## gaseous IrO3, name: iridium trioxide
CCSD(T)//ωB97X-D3(BJ) results
remark: not checked against measurements
vertical photodetachment energy of the anion: 3.39 eV

## bare Si(100), with buckled dimers (p(2×2)), Mo atom (in C5MoO5; bonded to 5 C, and to Si of the surface) of reacted Mo(CO)6 (split into C5MoO5 (on Si) and CO (on Si)), coverage 0.85 per nm²
r2SCAN ΔSCF on r2SCAN+rVV10 geometries results
remark: not checked against measurements; other products may be lower; less sure for a transition metal in a compound
core-level Mo 3d5/2 binding-energy shift (relative to Mo bonded to 6 C in gaseous hexacarbonylmolybdenum): -1.48 eV
initial-state part of the Mo 3d5/2 shift (relative to Mo bonded to 6 C in gaseous hexacarbonylmolybdenum): 0.18 eV
final-state (screening) part of the Mo 3d5/2 shift (relative to Mo bonded to 6 C in gaseous hexacarbonylmolybdenum): -1.66 eV

## gas-phase dissociative electron attachment e⁻ + RhCp → Rh + Cp⁻
CCSD(T)//ωB97X-D3(BJ) results
remark: not checked against measurements; a ground state's spin is unsure; an atom's spin-orbit lowering may be too small
thermodynamic threshold (T = 0 K): 1.50 eV

## gas-phase dissociative electron attachment e⁻ + SnCl4(py) → SnCl3(py)⁻ (as loosely held pieces) + Cl, py: pyridine
PBE0-D3(BJ)//ωB97X-D3(BJ) results
remark: not checked against measurements
thermodynamic threshold (T = 0 K): -0.23 eV

## beta-Si3N4 (P6_3/m, hexagonal), nearest-neighbor Al_Si–H_i pair, charge 0, C1 symmetry
PBEsol at r2SCAN's lattice results
H–N bond length at the defect: 1.086 Å
H···A distance (A = nearest acceptor faced by the defect H, here N): 1.633 Å

## a-InGaZnO (In:Ga:Zn = 5:1:3), In atom (bonded to 6 O; 2.72 Å from the defect) at interstitial H (charge -1; as a hydroxyl; nearest metals Zn at 2.4 Å, Zn at 2.4 Å, In at 2.7 Å, In at 2.7 Å and Ga at 2.7 Å)
HSE06 on r2SCAN geometries results
remark: such values missed their lab check, which had only other elements; a learned potential made the glass; it may ionize in a larger cell; metals trap two of the electrons, and in HSE06 such forms are almost never as stable as charge +1
¹¹⁵In quadrupolar coupling constant C_Q: 145 MHz

## F-43m InP host with selenium incorporated at 3.7% of the phosphorus lattice positions (7.3×10²⁰ cm⁻³), periodic array of neutral dopants, at the undoped r2SCAN+rVV10 lattice, no spin-orbit coupling
r²SCAN results
remark: not checked against measurements; the sampled k-points may miss some valleys
Fermi level relative to the conduction band minimum of the undoped host at the same electron concentration with a jellium background: 0.945 eV

## CH3N(CH3)CH2CH adsorbed on Si-terminated CoSi2(111)
r2SCAN+rVV10//rev-vdW-DF2 results
remark: the same calculation in rev-vdW-DF2 missed its lab check
formation energy w.r.t. CH4(g) + NH3(g) + H2(g): 2.79 eV

## Al_Mo defect in a free-standing 2H-MoS2 monolayer
r2SCAN+rVV10 results
remark: a lower bound, as the guest's own compounds aren't counted; not checked against measurements
neutral dopant formation energy in Mo-rich conditions with fcc Al as the dopant reference: 3.18 eV
neutral dopant formation energy in S-rich conditions with fcc Al as the dopant reference: 0.40 eV

## single yttrium atom on free-standing graphene with a V6 hexavacancy (one ring)
HSE06+rVV10 on r2SCAN+rVV10 geometries results
remark: the same calculation in r2SCAN+rVV10 missed its lab check
binding strength at the deepest site, measured from the isolated atom (positive if bound): 9.98 eV
ΔE at the most stable site, relative to an adatom on the defect-free sheet: -8.29 eV

## rutile TiO2 (P4_2/mnm, tetragonal), V_Ti, charge 0, spin 1, about C1 symmetry, nucleus: Ti with 6 O at 1.75 to 2.41 Å, 3.12 Å from the atom with the most spin
HSE results
remark: the state is in doubt
⁴⁷Ti principal hyperfine coupling constant (smallest in magnitude): 0.25 MHz
⁴⁷Ti hyperfine matrix eigenvalue with the second-largest absolute value: 0.30 MHz
largest-magnitude principal value of the ⁴⁷Ti hyperfine tensor: -1.68 MHz
core-polarization contribution to the ⁴⁷Ti isotropic hyperfine coupling: 0.07 MHz

## an isolated pair of neutral Mo and In atoms, lowest electronic state found, relative to the separate atoms
scalar-relativistic Hartree-Fock results
remark: not checked against measurements
V(r = 0.8 Å): 592.6 eV
V(r = 0.9 Å): 363.1 eV
V(r = 1 Å): 232.8 eV
V(r = 1.1 Å): 154.9 eV
V(r = 1.2 Å): 106.1 eV
V(r = 1.3 Å): 73.57 eV

## Si (Fd-3m) substitutionally doped with 1.5×10²¹ cm⁻³ Al (3.12 at.%), periodic array of neutral dopants, at the undoped r2SCAN lattice, no spin-orbit coupling
LAK on r2SCAN geometries results
remark: the same calculation in HSE06 missed its lab check
hole conductivity effective mass: 0.417 m0
bare free-carrier plasmon energy: 2.26 eV

## Si–N bond cleavage in SiH2(NH2)-NHSiH3 (H-rich nitride or polysilazane model cluster) via acidic hydrolysis with aqueous H3O⁺, 3 further explicit waters, etchant at 1 mol/L, associative path
ωB97M-V/C-PCM//B3LYP-D4 results
remark: this method missed its lab check
free energy of the pre-reaction complex with respect to the isolated reactants at 25 °C: -14.0 kJ mol⁻¹
ΔG for forming the first intermediate, an adduct, from the separate reactants at 25 °C: -24.5 kJ mol⁻¹
ΔG(separated reactants → adduct Int2) at 25 °C: -7.6 kJ mol⁻¹
Gibbs free energy of TS3 (H transfer) relative to the separated reactants at 25 °C: -1.9 kJ mol⁻¹
G(INT3, adduct) − G(separated reactants) at 25 °C: -53.9 kJ mol⁻¹
product-complex free energy at 25 °C, referenced to the free reactants: -68.0 kJ mol⁻¹

## the reaction Al(CH3)2(Cp)* → Al(CH3)(Cp)* + CH3* on Al/Co-terminated CoAl(110)
harmonic transition-state theory on rev-vdW-DF2 results
remark: this method missed its lab check on barriers; no saddle, as the path falls straight to the products
lg(k_fwd/s⁻¹) at 200 °C: 13.0
lg(k_fwd/s⁻¹) at 300 °C: 13.1
lg(k_fwd/s⁻¹) at 400 °C: 13.1
log10(k_rev/s⁻¹) at 300 °C, per site at unit coverages: 0.7
reactive sticking coefficient at 300 °C (log10): 0.0

## gaseous Sb(OH)
PBE0-D3(BJ) results
R(Sb-O), central atom-ligand: 1.969 Å
intrinsic atomic orbital partial charge on the central antimony: 0.45 e
QTAIM charge on the central Sb: 0.61 e

## gas-phase reaction Si(iBu)(OMe)3 → SiH(OMe)3 + Me2C=CH2
PBE0-D3(BJ) results
remark: not checked against measurements
reaction enthalpy at 298 K: 126.2 kJ mol⁻¹
ΔS(298 K, 1 bar) for the reaction: 185 J/(mol K)

## a free-standing (01-11) film of 6 cation layers cut from hexagonal (P-3m1) La2O3, indexed on a 3.9 × 3.9 × 6.1 Å cell, 2×1 cell, with 3 HCl taken up on each face per 55 Å² cell
r2SCAN+rVV10 results
remark: not checked against measurements; sensitive to the arrangement of H
average metal–chlorine bond distance for Cl bonded to 2 cations on the side with the higher vacuum level: 2.92 Å
mean QTAIM charge of Cl coordinated by 2 cations at the surface with the higher vacuum level: -0.73 e
average metal–chlorine bond distance for Cl bonded to 3 cations on the side with the higher vacuum level: 2.93 Å
mean QTAIM charge of Cl coordinated by 3 cations at the surface with the higher vacuum level: -0.73 e
average metal–oxygen bond distance for O bonded to 3 cations on the side with the higher vacuum level: 2.23 Å
mean QTAIM charge of O coordinated by 3 cations at the surface with the higher vacuum level: -1.29 e

## C11b MoSi2(110) / C11b WSi2(110) junction, listed from the bottom up, strained by up to 0.2%, close-packed rows parallel
r²SCAN results
remark: an idealized interface
interlayer spacing (between the lower MoSi2 and the upper WSi2): 2.27 Å
shortest Si-Si distance (between the lower MoSi2 and the upper WSi2): 2.63 Å
shortest Si–W distance across the lower MoSi2/upper WSi2 interface: 2.61 Å
shortest Mo–Si distance across the lower MoSi2/upper WSi2 interface: 2.60 Å
shortest Mo–W distance across the lower MoSi2/upper WSi2 interface: 3.21 Å

## dissociation of adsorbed Si2Cl6 into 2 adsorbed SiCl3 on the Si-terminated NbSi2(10-12) surface
RPBE//rev-vdW-DF2 results
remark: not checked against measurements
ΔE_rxn (species adsorbed separately): -0.58 eV

## B2 RuAl (Pm-3m, cubic), Y_Al
RPBE results
remark: not checked against measurements
one third of the trace of the isotropic elastic dipole tensor, Tr(P)/3 (positive if the defect expands the lattice): 15.6 eV

## TiO2 (anatase, 16 f.u.) with Be on 1 of the Ti sites and F on 2 of the O sites, lowest arrangement found, stress-free, space group P1, the ideal anatase cell's axes a ≤ b, single domain at 0 K and fixed strain
LDA results
remark: the same calculation in r2SCAN+rVV10 missed its lab check; the cell is polar, so this may be a frozen ferroelectric's response
dielectric constant along b between fields of ±1 MV/cm: 49.2
P_ind along b at 1 MV/cm: 4.27 μC/cm2
stored energy density at 1 MV/cm along the b axis: 2.13 J/cm³

## bixbyite Y2O3, H_i, with the pure elements as reservoirs
rev-vdW-DF2 with HSE06 band edges results
remark: a lower state may be missing; not checked against measurements
E_form (E_F at midgap): 0.23 eV
energetically most favorable charge state, Fermi level halfway between VBM and CBM: 1 e

## aqueous oxidation of the Si-Sb bond of SiH2(OH)-SbH2 (a cluster model of antimony-doped silicon) by peracetic acid, 3 further explicit waters, etchant at 1 mol/L, multistep oxidation
LC-ωPBE-D3(BJ)/SMD//B3LYP-D4 results
remark: this method missed its lab check
free energy of the pre-reaction complex with respect to the isolated reactants at 25 °C: 17.6 kJ mol⁻¹
Gibbs energy of the first transition state relative to the separated reactants (Sb-O forms and O-O breaks, 25 °C): 105.4 kJ/mol
Gibbs energy of the first intermediate relative to the separated reactants (with the bond whole after the oxidant has split, 25 °C): -247.5 kJ/mol
Gibbs energy of the second intermediate relative to the separated reactants (with the bond whole after the oxidant has split, 25 °C): -235.6 kJ/mol
Gibbs energy of the third transition state relative to the separated reactants (Si-O forms and Si-Sb breaks, 25 °C): -185.0 kJ/mol
product-complex free energy at 25 °C, referenced to the free reactants: -405.6 kJ mol⁻¹

## AbA BcB CaC van der Waals homostructure of 3 WS2 layers, sites lettered from the bottom, anions in capitals
rev-vdW-DF2 results
remark: not checked against measurements
mean on-site electrostatic potential of layer 2 with respect to that of layer 1 (layers labeled from the bottom): -52.4 mV
mean on-site electrostatic potential of layer 3 with respect to that of layer 2 (layers labeled from the bottom): -68.8 mV

## fluorinated hexagonal wurtzite (P6_3mc) ZnO(10-10) with 11.9 F/nm², top Zn atom (originally bonded to 4 F and 1 O) carrying 1 OH (the surface has 1 F fewer), 1.34 nm² cell
r2SCAN+rVV10 results
remark: the surface is metastable, as it has a lower form
Bader charge on Zn: 1.42 e
summed ligand Bader charge: -0.63 e
outward displacement of the Zn atom: 0.03 Å
shortest Zn–surface bond length: 1.96 Å
number of remaining Zn–surface bonds: 4

## a-InGaZnO (In:Ga:Zn = 10:1:1), O atom (bonded to 4 In at 2.09 to 2.22 Å), defect-free, quenched sample 2
r2SCAN with semicore states results
remark: such values missed their lab check; a learned potential made the glass
electric quadrupole coupling constant C_Q of the O-17 nucleus: 1.72 MHz

## clean Ru(0001) surface, Cl atom (in Cl2Si; bonded to Si) of reacted SiHCl3 (split into Cl2Si (on Ru), H (on Ru) and Cl (on Ru)), coverage 0.99 per nm²
r2SCAN on r2SCAN+rVV10 geometries results
remark: other products may be lower
net Bader charge of the chlorine atom in the ground state: -0.74 e
final-state partial charge on Cl from Bader analysis, including the charge of the core hole: -0.07 e
increase in the adsorbate's Bader electron population with the core hole (an overestimate of the charge transfer): 0.83

## otherwise bare Si(001)-2×1 surface with a full top layer of Sb atoms, reaction Si (adatom) + Sb (top layer) → Si (top layer) + Sb (adatom) (incorporation of an adatom), 2.36 nm² cell
r2SCAN+rVV10 results
avg. Si-substrate bond distance (adatom): 2.59 Å

## pristine TiN(100), reaction RuO4 → RuO2* + O* + O* (in which further bonds part too), 1.16 nm² cell
RPBE//r2SCAN+rVV10 results
remark: r2SCAN+rVV10 missed its lab check on barriers; a higher saddle may lie on the way; other bonds change too
transition-state energy referenced to the reactants at infinite separation: -4.19 eV

## orthorhombic HfO2 (space group Pbca, antipolar), clamped to the polar phase's (011) plane at -2% biaxial strain, in its own lowest orientation
GGA-PBEsol results
remark: not checked against measurements
calculated band gap: 4.32 eV

## reaction CH2FCH2(g) → CH2FCH(g) + H(g), parent molecule: 2-fluoroethyl radical
ωB97M-V//ωB97X-D3(BJ) results
remark: not checked against measurements; a ground state's spin is unsure
energy required to break the bond at T = 0 K: 4.64 eV